We ran one-shot HSE06 on r2SCAN+rVV10 orbitals and geometries on a free-standing (011) film of 8 cation layers cut from polar orthorhombic (Pca21) HfO2 (polar axis c, in-plane lattice relaxed, with areas as cut, bare, faces named by its polarization as cut) (remark: not checked against measurements) and found that its bulk energy of the parent phase with respect to monoclinic P21/c bulk is 71.9 meV per cation.
When a free-standing (001) slab of polar orthorhombic (Pca21) Hf0.5Zr0.5O2 with 6 cation layers (polar axis c, Hf and Zr in alternate planes, 1×2 cell, with 1 × (F⁻ added on the positive face and O replaced by F on the negative face) per 53 Å² cell) is calculated with LDA on r2SCAN+rVV10 geometries (remark: not checked against measurements), the bulk energy of the parent phase with respect to monoclinic P21/c bulk is 43.9 meV per cation and the vacuum level difference between the polar faces (positive minus negative) is -0.10 eV.
We ran PBEsol on r2SCAN+rVV10 geometries on a free-standing (010) film of 6 cation layers cut from non-polar orthorhombic (Pbcn) ZrO2 (indexed on a 5.0 × 5.6 × 5.2 Å cell, bare) (remark: not checked against measurements) and found that its bulk energy of the parent phase with respect to monoclinic P21/c bulk is 159.5 meV per cation.